First-principles data

r2SCAN ΔSCF on r2SCAN+rVV10 geometries gives a Cl atom (bonded to Si, and to Al of the surface) of intact adsorbed SiHCl3 on clean α-Al₂O₃(0001) (coverage 0.73 per nm²) (remark: its lab check passed, but had no case like this; at best metastable, as a reacted form is lower; a bond of the surface opens) a Cl 2p3/2 core-electron binding energy (CEBE) from the adsorbate-free substrate's vacuum level on a scale anchored to one measured line of 204.94 eV.